DFT results

1. Pt3S4Te2 (C2/m), (110) surface, 11.3 Å thick layer: mBEEF (remark: doubtful: it includes the strain energy of another functional's geometry) γ_surf 1.04 J m-2
2. RuGeSi (P4/nmm), (001) surface, 10.7 Å thick layer: mBEEF (remark: doubtful: it includes the strain energy of another functional's geometry) γ_surf 1.20 J m-2
3. hcp cobalt metal, (0001) surface, 9.9 Å thick layer: r2SCAN γ_surf 2.28 J m-2 [experiment: Co (β (HCP), P63/mmc): mean surface energy 2.1 J/m²]
4. VW2Si6 (C222), (001) surface, 6.4 Å thick layer: r2SCAN+SOC (remark: doubtful: it includes the strain energy of another functional's geometry) γ_surf 2.22 J m-2